DFT results

formula & space group & system & theory & remark & result \\
\hline
ordered Hf0.5Zr0.5O2 & Pc & point defect S_O, polar orthorhombic phase, Hf and Zr in alternate (001) planes, charge +2, on the O site with 2 Hf at 2.04 to 2.13 Å and 1 Zr at 2.17 Å & DFT (r2SCAN) & such values missed their lab check, which had only other elements & initial-state Zr 3d binding-energy shift from the perfect crystal (one atom 2.5 Å from the defect's centre) 0.11 eV; initial-state Zr 3d binding-energy shift from the perfect crystal (one atom 3.1 Å from the defect's centre) 0.37 eV \\
baddeleyite (zirconia) & - & point defect O_i, charge +2 & DFT (r2SCAN) & such values missed their lab check, which had only other elements & initial-state Zr 3d binding-energy shift from the perfect crystal (one atom 2.3 Å from the defect's centre) 0.64 eV; initial-state Zr 3d binding-energy shift from the perfect crystal (one atom 2.6 Å from the defect's centre) 0.41 eV; initial-state Zr 3d binding-energy shift from the perfect crystal (one atom 3.0 Å from the defect's centre) 0.54 eV; initial-state Zr 3d binding-energy shift from the perfect crystal (one atom 3.1 Å from the defect's centre, the lower in value of 2 sorts there) 0.33 eV; initial-state Zr 3d binding-energy shift from the perfect crystal (one atom 3.1 Å from the defect's centre, the higher in value of 2 sorts there) 0.53 eV \\